DFT results

Compound & Space group & Theory & Result \\
\hline
CoLi$_5$N$_2$ & P6/mmm & r2SCAN meta-GGA & calculated density 2.30 g/cm3; decomposition energy (negative if stable) 8 meV/atom; cohesive energy per atom 3.19 eV per atom; N(E$_F$) 0.03 per eV per atom \\
BaGa$_2$Te$_4$ & I422 & r2SCAN meta-GGA & calculated density 5.21 g/cm3; decomposition energy (negative if stable) 7 meV/atom \\
TiVF6 & R-3 & r²SCAN+U & calculated density 3.19 g/cm3 \\
Cl$_4$OSb & P1 & r²SCAN+D3 & calculated density 3.03 g/cm3 \\
RhTiZn$_2$ & Fm-3m & r2SCAN meta-GGA & calculated density 8.39 g/cm3; decomposition energy (negative if stable) 119 meV/atom; cohesive energy per atom 3.69 eV per atom; N(E$_F$) 0.42 per eV per atom \\
BO$_4$W & I4$_1$/a & r2SCAN meta-GGA & calculated density 9.06 g/cm3; decomposition energy (negative if stable) 291 meV/atom; cohesive energy per atom 6.33 eV per atom \\
HO$_6$U$_2$ & C2/m & r²SCAN+U & calculated density 6.64 g/cm3; decomposition energy (negative if stable) 46 meV/atom \\
CCrRh$_6$Sn & F-43m & DFT (PBE) & calculated density 10.60 g/cm3; decomposition energy (negative if stable) 50 meV/atom; cohesive energy per atom 5.62 eV per atom; N(E$_F$) 1.04 per eV per atom \\
RbFe2F7 & P4/mmm & r²SCAN+U & calculated density 3.34 g/cm3; decomposition energy (negative if stable) 56 meV/atom \\
Ca$_2$O$_6$OsRh & P2$_1$/c & r2SCAN meta-GGA & calculated density 6.81 g/cm3; cohesive energy per atom 5.50 eV per atom \\
C$_2$SiTaTi$_2$ & P6$_3$/mmc & r2SCAN meta-GGA & calculated density 7.37 g/cm3; N(E$_F$) 0.336 per eV per atom \\
Ge$_5$P$_4$ & C2/m & r2SCAN meta-GGA & calculated density 3.71 g/cm3; decomposition energy (negative if stable) 33 meV/atom; cohesive energy per atom 3.65 eV per atom \\
Fe2OBr4 & C2/m & PBE+U & calculated density 2.83 g/cm3 \\
SrPt2As2 & P4/nmm & DFT (PBE) & calculated density 10.17 g/cm3; decomposition energy (negative if stable) 41 meV/atom; cohesive energy per atom 4.48 eV per atom; N(E$_F$) 0.61 per eV per atom \\
FeHMgO$_3$ & P-3m1 & r²SCAN+rVV10 & calculated density 3.67 g/cm3; decomposition energy (negative if stable) 66 meV/atom; cohesive energy per atom 4.90 eV per atom \\
MnFeGaO4 & Imma & r2SCAN meta-GGA & calculated density 5.38 g/cm3; decomposition energy (negative if stable) 15 meV/atom; cohesive energy per atom 5.07 eV per atom \\